Calculated properties

Q: What does r²SCAN give for cubic Co<sub>7</sub>Sc<sub>4</sub>Sb<sub>4</sub> in P-43m, No. 215 (elements: metals)?
A: The energy of the cheapest swap of two unlike atoms is 2.34 eV.

Q: What does r²SCAN give for tetragonal Co<sub>5</sub>FeTa<sub>2</sub>B<sub>2</sub> in P4/mbm, No. 127 (elements: metals)?
A: The energy of the cheapest swap of two unlike atoms is 0.95 eV.